{"compound": "orthorhombic ordered ScTa0.5Nb0.5O4", "space_group": "Pnc2", "method": "PBEsol", "electron band mass [mₑ]": 1.64}
{"compound": "monoclinic ordered PbHgSe0.5Te1.5", "space_group": "Cm", "method": "HLE16", "electron band mass [mₑ]": 0.23}
{"compound": "monoclinic AlB2N3", "space_group": "C2/m", "method": "revTPSS", "electron band mass [mₑ]": 0.47}
{"compound": "rhombohedral AlInS3", "space_group": "R3m", "method": "LDA", "electron band mass [mₑ]": 0.19}
{"compound": "triclinic C10H6Cl2N2S2", "space_group": "P-1", "system": "at 1 GPa", "method": "MGGAC", "electron band mass [mₑ]": 1.04}
{"compound": "triclinic C15H10Se2", "space_group": "P-1", "method": "r2SCAN+D3(BJ)", "electron band mass [mₑ]": 3.48}
{"compound": "monoclinic SrMgO4", "space_group": "C2", "system": "+1.5% biaxial strain in the (100) plane", "method": "AM05", "electron band mass [mₑ]": 1.42}
{"compound": "trigonal In2GaN3", "space_group": "P3m1", "system": "on the lattice of In2AlN3", "method": "r2SCAN", "electron band mass [mₑ]": 0.06}
{"compound": "CsPbBr3", "space_group": "P4/mbm", "system": "-1% uniaxial strain along [001]", "method": "TASK", "electron band mass [mₑ]": 0.27}
{"compound": "tetragonal CdGa2SiAs4", "space_group": "I-42m", "method": "PBEsol", "electron band mass [mₑ]": 0.03}
{"compound": "monoclinic ordered AuGaS1.5Te0.5", "space_group": "C2", "method": "PBEsol", "electron band mass [mₑ]": 0.16}
{"compound": "monoclinic Cs2TiF2Br4", "space_group": "C2/m", "method": "r2SCAN", "remark": "doubtful", "electron band mass [mₑ]": 2.74}